Calculated properties

With MACE-MPA-0 (machine-learned potential), we obtain for hexagonal Sc3NiGa3Ge2 (P-62m) a c44 of 70.93 GPa, an isotropic Poisson ratio (VRH) of 0.275, an aggregate compressional wave velocity VP of 5.202 km s⁻¹, a transverse sound velocity vt of the polycrystalline aggregate of 2.898 km s⁻¹ and a Debye characteristic temperature from elastic data of 372.8 K.
Calculations on monoclinic Ta5Al (C2/m) with HSE06 yield a volume per atom of 17.8 Å³/atom.